Simulation summary

Compound & Space group & Theory & Remark & Result \\
\hline
Ba2GaSbO6 & Fm-3m & r2SCAN & - & elastic constant (C11) 232 GPa; elastic constant (C12) 122 GPa; elastic constant (C44) 125 GPa \\
CaY3Cu4 & R-3m & r2SCAN & - & resistivity times mean free path along worst axis 13.8 ×10⁻¹⁶ Ω m² \\
CrOF$_{3}$ & P4$_{1}$ & r²SCAN+U & elastically unstable & elastic constant (C11) 41.0 GPa; elastic constant (C12) 47.9 GPa; elastic constant (C13) 15.9 GPa; elastic constant (C33) 89.5 GPa; elastic constant (C44) 28.2 GPa; elastic constant (C66) 34.8 GPa \\
Yb$_{2}$Ba$_{3}$O$_{5}$Te & P4/mmm & r2SCAN & - & bulk over shear modulus 2.03; longitudinal sound speed 4.13 km/s; transverse sound speed 2.25 km/s; mean sound speed 2.51 km/s; Debye temperature 273 K; minimum lattice thermal conductivity 0.64 W/(m K) \\
UTl$_{2}$RbBr$_{6}$ & R3 & r²SCAN+U shifted to the HSE06 gap & - & onset of direct absorption at 1 per μm 3.09 eV; theoretical onset above band gap 0.03 eV; onset of direct absorption at 10 per μm 3.54 eV; direct absorption at 589 nm 0.00 per μm; efficiency of an ideal solar cell 0.5 μm thick by direct absorption 3.4 % \\
AlTb$_{3}$C & Pm$\bar{3}$m & r2SCAN & - & bulk modulus 81 GPa \\
CuYBaS$_{3}$ & Cmcm & r2SCAN & - & field gradient Vzz (Ba) -2.63 ×10²¹ V/m²; field gradient's asymmetry (Ba) 0.30; quadrupole coupling size (Ba) 15.0 MHz; highest NQR line (Ba) 7.61 MHz; field gradient Vzz (Y) 1.51 ×10²¹ V/m²; field gradient's asymmetry (Y) 0.17 \\
orthorhombic La(CO$_{3}$)(OH) & P2$_{1}$2$_{1}$2$_{1}$ & r2SCAN & - & electrons per atom (filled shells, C 2p) 1.4; band centre from the valence band top (filled shells, C 2p) -5.67 eV; electrons per atom (filled shells, O 2p) 4.7; band centre from the valence band top (filled shells, O 2p) -2.45 eV \\
beta-Li$_{2}$Te$_{2}$O$_{5}$ & - & r2SCAN & - & mean electron mass 2.60 m_e \\
SnV$_{8}$Hf$_{3}$ & P3m1 & r2SCAN & - & theoretical band gap 0.00 eV \\
Cs4AgCd3F12 & I4/mmm & r2SCAN & - & mean spins with what they induce (Ag) 1 μB \\
FeTi$_{3}$B$_{7}$ & Cmcm & r2SCAN & - & theoretical band gap 0.00 eV \\
ordered Mg$_{0.2}$Zn$_{0.8}$Rh & P4/mmm & r2SCAN & metallic, and in good metals electrons carry most of the heat & bulk over shear modulus 2.22; longitudinal sound speed 5.38 km/s; transverse sound speed 2.85 km/s; mean sound speed 3.19 km/s; Debye temperature 398 K; minimum lattice thermal conductivity 1.1 W/(m K) \\
K3LiMn2Cl9 & P-3m1 & r²SCAN+U & - & volume 24.2 Å³/atom \\
PtPd$_{9}$Sb$_{2}$ & P4/mmm & r2SCAN & - & mean interband ε2 from 800 to 2500 nm 61 \\
AlGaCo$_{2}$Fe$_{2}$V$_{2}$ & P$\bar{4}$m2 & r2SCAN & - & states at the Fermi level 0.35 per eV per atom \\
Sc3NiGe2 & Pnma & r2SCAN & - & energy of formation -0.84 eV/atom \\
La3AgIn3Ge2 & P-62m & r2SCAN & - & electrons per atom (filled shells, In 5s) 1.2; band centre from the Fermi level (filled shells, In 5s) -5.61 eV; electrons per atom (filled shells, In 5p) 2.0; band centre from the Fermi level (filled shells, In 5p) -2.76 eV; electrons per atom (filled shells, Ge 4s) 1.4; band centre from the Fermi level (filled shells, Ge 4s) -8.38 eV \\
AlAuFe$_{2}$ & I4/mmm & r2SCAN & - & permittivity at 633 nm (ε1) -7.8; permittivity at 633 nm (ε2) 18 \\
ScY$_{12}$C$_{7}$ & R$\bar{3}$ & r2SCAN & - & elastic constant (C15) -3.1 GPa \\
Ga$_{2}$LiCsH$_{8}$ & R$\bar{3}$ & r2SCAN & - & field gradient Vzz (Cs) 4.69 ×10²¹ V/m²; field gradient's asymmetry (Cs) 0.00; quadrupole coupling size (Cs) 0.389 MHz; highest NQR line (Cs) 0.083 MHz; field gradient Vzz (Li) 0.01 ×10²¹ V/m²; field gradient's asymmetry (Li) 0.00 \\
GaPt$_{3}$Sr$_{2}$Si$_{4}$ & P$\bar{4}$m2 & r2SCAN & - & absorption of a small sphere in water (400 to 700 nm) 25 μm²/μm³; absorption of a small sphere in water (700 to 1350 nm) 5.7 μm²/μm³ \\
Ru$_{3}$Zr$_{3}$SiP$_{2}$ & P$\bar{6}$2m & r2SCAN & - & energy of formation -1.19 eV/atom \\
CuAg$_{2}$PS$_{4}$ & I$\bar{4}$ & r²SCAN shifted to the HSE06 gap & - & refractive index at 589 nm (across c) 2.81; refractive index at 589 nm (along c) 2.79 \\
Pb$_{3}$Tl$_{2}$I$_{8}$ & C2/m & r²SCAN+rVV10 & - & energy of formation -0.69 eV/atom \\
Cd$_{2}$Cs$_{3}$Br$_{7}$ & I4/mmm & HSE06 & - & theoretical band gap 2.73 eV \\
Al2V4O9 & C2/c & r²SCAN+U & - & mean Bader basin volume (Al) 3.2 Å³; mean Bader basin volume (V) 7.9 Å³; mean Bader basin volume (O) 11.8 Å³ \\
PtFe$_{5}$ & Cmmm & r2SCAN & - & sizes of spin moments (with spin-orbit coupling, Pt) 0.61 μB; net spin moment (with spin-orbit coupling) 14.83 μB per formula unit \\
RbPbSbO4 & P21/m & HSE06 & - & theoretical band gap 4.21 eV \\
ZrGe$_{3}$ & Cmcm & r2SCAN & - & mean Bader charge (Zr) 1.47 e; mean Bader charge (Ge) -0.49 e \\
CrSiPO & P4/nmm & r2SCAN & - & log moment slope with log volume 0.35; hydrostatic bulk modulus 52.8 GPa \\
BiGaCa$_{4}$ & C2/c & r2SCAN & - & electrons per atom (filled shells, Bi 6p) 4.9; band centre from the Fermi level (filled shells, Bi 6p) -2.57 eV \\